Computed values

Cu1 O5 Pd4 in No. 40 / r²SCAN+U / ferromagnetic stabilization energy relative to the lowest competing magnetic order: -6 meV per magnetic atom